Calculated properties

crystal & symmetry & theory & result \\
\hline
cubic PdNi4CeH7 & F-43m, #216 & r²SCAN & real permittivity ε′ at 633 nm -4.3; imaginary permittivity ε″ at 633 nm 16 \\
C17H8Br2F4O2 & P-1 & r2SCAN+rVV10 & electron effective mass 4.20 m_0 \\